Calculations on B trapped at a vacancy of Si in Ni3Si (space group Pm-3m) (B next to 12 Ni, including the vacancy's formation, B taken from α-rhombohedral B, removed Si referred to the pure element) with r2SCAN+rVV10 on rescaled r2SCAN geometries (remark: not checked against measurements) yield a solution energy without ZPE correction of 2.48 eV. Calculations on the PF(a) → F(a) + P(a) dissociation step on the Si-terminated CoSi$_{2}$(111) facet with RPBE//rev-vdW-DF2 (remark: not checked against measurements) yield a ΔE$_{r}$ (each adsorbed species calculated separately) of -0.65 eV. Calculations on Ni5 cluster adsorbed on the bare (100) surface of distorted cubic TaN (unreacted with the surface) with r2SCAN+rVV10 (remark: this method missed its lab check; the slab's magnetism may be an artefact; a soft, vacancy-free slab, unlike the real crystal; the flat form isn't level) yield an energy of the heaped or upright form less the flat-lying form of -0.06 eV. With r2SCAN, we obtain for the MnP-type NiSi(010) / CsCl-type NiAl(110) junction (listed from the bottom up, matched at 3:8 surface cells, strained by up to 2.8%, each crystal's close-packed rows turned from the last one's by 6°) (remark: this method missed its lab check; an idealized interface; a lower structure may exist) a work of adhesion W$_{ad}$ of the NiSi (lower)/NiAl (upper) interface of 2.62 J m⁻². Calculations on aqueous-phase [CrF$_{2}$(OH)$_{2}$(H$_{2}$O)$_{2}$]− (octahedral, quartet) with B3LYP-D4/C-PCM with 12 explicit outer waters yield an av. Cr–F bond distance of 1.929 angstrom, a mean chromium–oxygen distance for coordinated OH⁻ of 1.953 angstrom, an average Cr–OH₂ bond length of 2.077 angstrom, a number of solute–outer water hydrogen bonds with the solute as donor of 6 and a total number of HBs accepted from the outer solvating waters of 7. With a mean-field microkinetic model on RPBE//rev-vdW-DF2 (worse than guessing on published processes), we obtain for thermal ALD of Rh on Rh(111) from RhH(CO)4, then (CH3)2NNH2 (doses: 10 Pa for 2 s then 100 Pa for 10 s, with 5 s purges) (remark: this model missed its lab check; the model has no sink for the precursor's carbon, so any that stays limits growth; unlimited, CVD-like growth from an endless supply of gas) a net areal density of Rh atoms added per cycle at 300 °C of 150000 atoms/nm² and a net areal density of Rh atoms added per cycle at 400 °C of 140000 atoms/nm². With one-shot HSE06 on r2SCAN+rVV10 orbitals and geometries, we obtain for a free-standing Hf$_{0.5}$Zr$_{0.5}$O$_{2}$ slab (parent phase: polar orthorhombic Pca21, orientation: (111), cation layers: 8) (polar axis c, Hf and Zr in alternate planes, with 1 × (OH⁻ added on the positive face and H⁺ added on the negative face) per 45 Å² cell) (remark: this method missed its lab check; sensitive to the arrangement of H; the k-mesh can miss a band edge) an ionization energy from the bulk VBM at the positive polar surface of 7.84 eV and an IP (bulk VBM, P⁻ surface) of 7.04 eV. With DD-r2SCAN, we obtain for an interstitial Co atom in zinc-blende SiGe (space group F-43m) (an ordered alloy, net spin 2 μB at charge +1 and 3 μB at charge 0) (remark: such values missed their lab check) an E$_{rel}$ (q = +1, from the q = 0 geometry) of 0.01 eV, an electron–phonon coupling strength (Huang–Rhys factor) in charge state +1, from the geometry of charge state 0 of 0.44, an effective phonon energy ħΩ in charge state +1, along the +1/0 configuration coordinate of 31 meV, an E$_{rel}$ (q = 0, from the q = +1 geometry) of 0.01 eV, an electron–phonon coupling strength (Huang–Rhys factor) in charge state 0, from the geometry of charge state +1 of 0.43 and an effective phonon energy ħΩ in charge state 0, along the +1/0 configuration coordinate of 30 meV.